DFT results

Formula	System	Functional	Remark	Result
Mo-for-Ni substitution at the Σ5 (310)[001] symmetric tilt grain boundary in NiAl of CsCl type	one impurity atom per 0.78 nm²	RPBE	not checked against measurements	ΔW_sep per solute atom (Rice-Wang), solute at the most stable site of either fracture surface, negative for embrittlement 0.35 eV
P at the (10-11)[1-210] symmetric tilt grain boundary in hcp Ru	one solute atom per 0.66 nm²	PBEsol	only its sign in r2SCAN was checked against measurements	Δ(2γ_int) per solute atom in the Rice-Wang model, solute in the as-cleaved position (negative = embrittling) -1.19 eV
B substituting for Si at the metastable form of the coincidence interface of tetragonal MoSi2(110) with O-terminated α-quartz SiO2(0001)	1.59 nm² of interface per solute atom, surface cell ratio 9:7, relative rotation 19°, residual SiO2 strain 4.4% / 4%	RPBE	the same calculation in r2SCAN missed its lab check; an idealized interface, with no sites tried inside the SiO2; the partner has distorted; the clean interface may be only metastable; a lower, rearranged form isn't counted; the conductor would break within itself first; the fracture surfaces are metastable; the bare oxygen-rich face may have a lower form	effect of solute on work of separation, per solute atom, Rice-Wang (positive = cohesion-enhancing, negative = embrittling), MoSi2-side fracture surface carrying the solute 0.07 eV
Ti at the Mo(110)/α-quartz SiO2(0001) coincidence interface with O-terminated SiO2	1.19 nm² of interface per solute atom, surface cell ratio 17:6, relative rotation 4.7°, residual SiO2 strain -0.9% / -4.3%	RPBE	the same calculation in r2SCAN missed its lab check; an idealized interface, with no sites tried inside the SiO2; the partner has distorted; the conductor would break within itself first; the fracture surfaces are metastable; the bare oxygen-rich face may have a lower form	effect of solute on work of separation, per solute atom, Rice-Wang (positive = cohesion-enhancing, negative = embrittling), Mo-side fracture surface carrying the solute 0.79 eV
Mn in the symmetric tilt Σ3(112)/[1-10] GB of fcc Ir	one impurity atom per 0.72 nm²	PBEsol	only its sign in r2SCAN was checked against measurements	ΔW_sep per solute atom (Rice-Wang), solute at the most stable site of either fracture surface, negative for embrittlement -0.11 eV
N at the Rh(111)/bcc Ta(110) coincidence interface	solute coverage 1 atom per 0.75 nm², 6:5 coincidence cell, 19.5° rotation, Ta strained -0.4% and -2.4%	PBEsol	the same calculation in r2SCAN missed its lab check; an idealized interface, with no sites tried inside the Ta; the conductor would break within itself first	effect of solute on work of separation, per solute atom, Rice-Wang (positive = cohesion-enhancing, negative = embrittling), Rh-side fracture surface carrying the solute 1.14 eV
interstitial O at the Σ3 (111)[1-10] symmetric tilt grain boundary in CsCl-type RhAl	one solute atom per 0.61 nm²	PBEsol	not checked against measurements; the fracture surfaces are metastable	Δ(2γ_int) per solute atom in the Rice-Wang model, solute in the as-cleaved position (negative = embrittling) -1.71 eV
interstitial H at the (114)[1-10] symmetric tilt grain boundary in C11b MoSi2	one solute atom per 0.81 nm²	PBEsol	not checked against measurements; the fracture surfaces are metastable	Δ(2γ_int) per solute atom in the Rice-Wang model, solute in the as-cleaved position (negative = embrittling) -0.17 eV
interstitial C at the coincidence interface of tetragonal MoSi2(110) with Ru(0001)	solute coverage 1 atom per 1.24 nm², 7:19 coincidence cell, 4.2° rotation, Ru strained 1.6% and 1.3%	RPBE	the same calculation in r2SCAN missed its lab check; an idealized interface, with no sites tried inside the Ru; the conductor would break within itself first	effect of solute on work of separation, per solute atom, Rice-Wang (positive = cohesion-enhancing, negative = embrittling), MoSi2-side fracture surface carrying the solute -0.55 eV
Cu substituting for W at the (114)[1-10] symmetric tilt grain boundary in C11b WSi2	one solute atom per 0.82 nm²	PBEsol	not checked against measurements	ΔW_sep per solute atom (Rice-Wang), solute at the most stable site of either fracture surface, negative for embrittlement -1.25 eV
interstitial F at the Σ11 (113)[1-10] symmetric tilt grain boundary in fluorite NiSi2	one solute atom per 0.72 nm²	RPBE	not checked against measurements	ΔW_sep per solute atom (Rice-Wang), solute at the most stable site of either fracture surface, negative for embrittlement -1.21 eV
Cl substituting for Ni at the coincidence interface of Pnma NiSi(010) with Ta-terminated WC-type TaN(0001)	1.42 nm² of interface per solute atom, surface cell ratio 5:19, relative rotation 7.4°, residual TaN strain 3.5% / -3%	RPBE	the same calculation in r2SCAN missed its lab check; an idealized interface, with no sites tried inside the TaN; the conductor would break within itself first	effect of solute on work of separation, per solute atom, Rice-Wang (positive = cohesion-enhancing, negative = embrittling), NiSi-side fracture surface carrying the solute -3.76 eV
Ti located at the Σ5 (001) twist grain boundary of fcc Rh	one impurity atom per 0.72 nm²	r2SCAN	only its sign was checked against measurements	ΔW_sep per solute atom (Rice-Wang), solute at the most stable site of either fracture surface, negative for embrittlement -0.20 eV; change in work of separation per unit area (solute at its most stable site on either fracture surface) -0.04 J/m2
interstitial C at the coincidence interface of B20 CoSi(001) with Ru(0001)	solute coverage 1 atom per 0.96 nm², 5:15 coincidence cell, 11.6° rotation, Ru strained 2.5% and -1.4%	RPBE	the same calculation in r2SCAN missed its lab check; an idealized interface, with no sites tried inside the Ru; the interface was relaxed in a higher electronic state; the host has moments that may be an artifact; the conductor would break within itself first	effect of solute on work of separation, per solute atom, Rice-Wang (positive = cohesion-enhancing, negative = embrittling), Ru-side fracture surface carrying the solute -1.08 eV
S substituting for Al at the coincidence interface of NiAl(110) with bcc Ta(110)	solute coverage 1 atom per 0.70 nm², 2:3 coincidence cell, 0° rotation, Ta strained 0.1% and 0.1%	RPBE	the same calculation in r2SCAN missed its lab check; an idealized interface, with no sites tried inside the Ta; the conductor would break within itself first	effect of solute on work of separation, per solute atom, Rice-Wang (positive = cohesion-enhancing, negative = embrittling), Ta-side fracture surface carrying the solute -2.21 eV
Cl at the bcc-Mo Σ17 (530)[001] symmetric tilt grain boundary	one impurity atom per 0.87 nm²	r2SCAN	only its sign was checked against measurements	Δ(2γ_int) per solute atom in the Rice-Wang model, solute in the as-cleaved position (negative = embrittling) -4.09 eV; change in work of separation per unit area (solute left in its as-cleaved position) -0.75 J/m2